Simulation summary

thallium arsenic selenide in R3m, applied [11̄00]–[112̄0] shear of +2.25%
functional: PBEsol
calculated E_gap: 0.44 eV
experimental value: unstrained Tl3AsSe3 (R3m): band gap = 1.3 eV